First-principles data

Formula	Symmetry	System	Theory	Remark	Result
LiSr3IrO6	R-3c	-	PBEsol	-	electronic DOS in a window of about ±0.4 eV centered on the Fermi energy 0.398 states/eV per atom; spin polarization near the Fermi level -47.29 %; maximum atom-resolved spin moment 0.895 μ_B
Mg2Co2Ge	C2/m	Zn-on-Ge substitution, site fraction 1/6	r2SCAN	doubtful: the cell isn't fully relaxed	electronic DOS in a window of about ±0.4 eV centered on the Fermi energy 0.540 states/eV per atom; spin polarization near the Fermi level -6.32 %; net spin magnetisation per cell 6.26 μ_B; maximum atom-resolved spin moment 1.303 μ_B
Sc2Rh5B2Si	P4/mbm	-	r²SCAN+SOC	-	electronic DOS in a window of about ±0.4 eV centered on the Fermi energy 0.252 states/eV per atom
Ba2Pd6GeAs	R-3m	neutral B interstitial, 30-atom cell	vdW-DF2	-	electronic DOS in a window of about ±0.4 eV centered on the Fermi energy 0.372 states/eV per atom
Hf3Ni2Si2Ge2	Cm	-	HSE06	-	electronic DOS in a window of about ±0.4 eV centered on the Fermi energy 0.281 states/eV per atom; E_mix (ref. Hf3Ni2Si4 and Hf3Ni2Ge4, both C2/m) 9.531 meV per atom
Nb4ZnC2P	P-6m2	-	MS-B86bl	-	electronic DOS in a window of about ±0.4 eV centered on the Fermi energy 0.320 states/eV per atom
Ba2IrGaN	P4/mmm	Ru-on-Ir substitution, site fraction 1/6	r2SCAN	-	electronic DOS in a window of about ±0.4 eV centered on the Fermi energy 0.582 states/eV per atom
Ag3AsO4	P-43n	W-on-As substitution, site fraction 1/4	r2SCAN	-	electronic DOS in a window of about ±0.4 eV centered on the Fermi energy 0.052 states/eV per atom